First-principles data

LDA run on Mg₄TeSe₃ (Pm-3m) (remark: doubtful: it includes the strain energy of another functional's geometry) finished: enthalpy of mixing ΔH_mix from the Fm-3m end members MgSe and MgTe = 43.90 meV per atom
LDA run on Mg₄Te₃Se (Pm-3m) (remark: doubtful: it includes the strain energy of another functional's geometry) finished: enthalpy of mixing ΔH_mix from the Fm-3m end members MgSe and MgTe = 38.03 meV per atom